Simulation summary

Crystal, Space group, System, Theory, Remark, Result
Ge2SiS4, P21/c, "F on S's site, site 4e at 0.25 0.54 0.41", HSE06, further charges may be stable, charge-state transition level (+/-) referenced to the VBM 2.06 eV; charge-state transition level (+/-) under the CBM 0.98 eV
Al2MgCa2Si3O12, "P-1, #2", "(010) surface, terminated by 2 O over MgAlO2, from the bulk band edges", r2SCAN, -, ionization potential 7.7 eV
ordered Sc0.125Ga0.875N, "Cm, #8", "Ga on the N site, site 2a at 0.69 0 0.0", r2SCAN with HSE06 band edges, further charges may be stable, number of singly occupied orbitals in the +4 charge state 0.00; number of singly occupied orbitals in the +1 charge state 1; number of singly occupied orbitals in the 0 charge state 2; number of singly occupied orbitals in the -1 charge state 1; number of singly occupied orbitals in the -2 charge state 0.00
aragonite-type PrBO3, -, substitutional Ge on the B site, r2SCAN with HSE06 band edges, further charges may be stable, emission FWHM at room temperature for hole capture in charge state -1 0.75 eV
Ga2SrGe2O8, "P21/c, #14", Sr vacancy defect, HSE06, further charges may be stable, charge-state transition level (-/2-) referenced to the VBM 1.58 eV; charge-state transition level (-/2-) under the CBM 3.56 eV
LiRbO, "Pnma, #62", "(102) surface, terminated by Li over Rb", r2SCAN, -, outward displacement of the outermost Li atoms relative to the slab centre -0.07 angstrom
ordered Sr0.25Ca0.75Te, "Cmmm, #65", "Te vacancy defect, site 4i at 0 0.25 0", DD-RSH-CAM, further charges may be stable, charge-state transition level (2+/+) referenced to the VBM 1.40 eV; charge-state transition level (2+/+) under the CBM 1.36 eV; charge-state transition level (+/0) referenced to the VBM 2.19 eV; charge-state transition level (+/0) under the CBM 0.57 eV
α-quartz SiO2, "P3221, #154", substitutional Sn on the Si site paired with a K interstitial defect, HSE06, the host may rearrange around Sn_Si–K_i(0), binding energy E_b for neutral pair from neutral constituents (positive = bound) 2.84 eV
In2Mg3Se6, "R3, #146", "(11-20) surface, terminated by Se (out of MgSe) over Mg2Se (out of Mg2Se2) and In2Se3, from the bulk band edges", HSE06, -, electron affinity 4.3 eV
Li4GeO4, Cmcm, "neutral Ge vacancy, Ge-rich", r2SCAN, -, E_f 10.0 eV
InBa3O, "Pm-3m, #221", "(111) surface, terminated by Ba3In over O", r2SCAN+rVV10, -, E_vac − E_F 2.9 eV
Rb2Li14Pb3O14, Immm, "O vacancy, site 8m at 0.29 0 0.25", r2SCAN with HSE06 band edges, further charges may be stable, charge-state transition level (2+/+) referenced to the VBM 1.68 eV; charge-state transition level (2+/+) under the CBM 1.74 eV; charge-state transition level (+/0) referenced to the VBM 1.85 eV; charge-state transition level (+/0) under the CBM 1.57 eV
GaNbO4, P2/c, "Ga and Nb on each other's sites, charge: 0", r2SCAN, -, antisite pair formation energy (nearby sites) 0.87 eV
tetragonal spinel Mn2CuO4, -, -, r2SCAN+U, -, E_form -1.6 eV atom⁻¹
BeZnSe2, "Cm, #8", "(30-1) surface, terminated by Se over Zn2Be2Se3, from the bulk band edges", HSE06, -, ionization potential 6.2 eV
Ca3Ge0.762Pb0.238O, "Pm-3m, #221", chemically disordered alloy, HSE06, -, calculated band gap E_g 0.5 eV
ordered Ga0.5Al0.5N, "Pmc21, #26", "H interstitial defect, in the growth that favours it most", r2SCAN with HSE06 band edges, -, "E_f(q = +1, E_F = E_VBM) -0.06 eV; E_f(q = -1, E_F = E_VBM) 6.04 eV"
ordered In0.875Al0.125P, "F-43m, #216", "(110) surface, terminated by In3AlP4 over P, from the bulk band edges", r2SCAN+rVV10, -, electron affinity 4.2 eV
cubic double perovskite ReCrSr2O6, -, "(100) surface, terminated by CrReO4 over Sr2O2", r2SCAN, -, E_vac − E_F 3.8 eV
Bi4Au3La3, "I-43d, #220", "(100) surface, terminated by LaAu over 2 Bi", r2SCAN+rVV10, -, E_vac − E_F 3.6 eV
half-Heusler PdScSb, "F-43m, #216", "Pd vacancy defect, in the growth that favours it most", r2SCAN with HSE06 band edges, further charges may be stable, "E_f(q = 0, E_F = E_VBM) 0.59 eV"
Ni6Sc12Ge, "Im-3, #204", -, r2SCAN, -, Ni–Ni nearest-neighbor distance 2.37 angstrom; d_NN(Sc–Ni) 2.43 angstrom; d_NN(Sc–Ge) 3.14 angstrom
Ga2MgSiN4, "I-42m, #121", substitutional Zn on the Ga site, HSE06, -, charge-state transition level (+/0) referenced to the VBM 0.11 eV; charge-state transition level (+/0) under the CBM 4.08 eV; charge-state transition level (0/-) referenced to the VBM 0.63 eV; charge-state transition level (0/-) under the CBM 3.56 eV
GaN, -, substitutional Li on the Ga site paired with a N vacancy defect, r2SCAN, -, binding energy E_b for Li_Ga[0] + Vac_N[+] → (Li_Ga–Vac_N)[+] (positive = bound) 2.35 eV; binding energy E_b for Li_Ga[2-] + Vac_N[+] → (Li_Ga–Vac_N)[-] (positive = bound) 1.94 eV